According to RPBE, Mg diffusion along the Σ5 (210)[001] symmetric tilt grain boundary in fcc Cu (remark: the same calculation in r2SCAN missed its lab check; may depend on the cell's width) has a barrier to magnesium migration by an interstitial or interstitialcy mechanism along [12̄0] of 1.30 eV.